Computed values

optB88-vdW//rev-vdW-DF2 gives surface-bound CH3 on the (211) facet of rhodium (slab cell with a surface area of 1.07 nm²) an average binding energy per adsorbate at 10.3 per nm², with negative meaning bound of -1.79 eV.
rev-vdW-DF2 predicts that a cod adlayer on Ru(0001) (1.59 nm² cell, cod: 1,5-cyclooctadiene) (remark: not checked against measurements; lies above a mixture of thinner and denser layers in rev-vdW-DF2) has an average binding energy per adsorbate at 2.5 per nm², with negative meaning bound of -1.80 eV.